Computed values

When interstitial H in amorphous Ga-Zn oxide (Ga:Zn = 1:1) (charge -1, with H bonded to Zn at 1.65 Å, Zn at 1.79 Å, and 2.67 Å from the nearest O) is calculated with r2SCAN (remark: a learned potential made the glass; this method's wavenumbers just missed their lab check), the highest H vibrational frequency in the harmonic approximation is 1541 cm^-1 and the net Bader charge of H is -0.46 e.
We ran r2SCAN on V_OH defect (one H inside an O vacancy) in a-In-Ga-Zn-O with In:Ga:Zn = 2:3:1 (q = -1, H–Zn = 1.82 Å, H–In = 2.05 Å, nearest O at 2.47 Å from H) (remark: a learned potential made the glass; this method's wavenumbers just missed their lab check) and found that its highest H vibrational frequency in the harmonic approximation is 1156 cm^-1 and its net Bader charge of H is -0.49 e.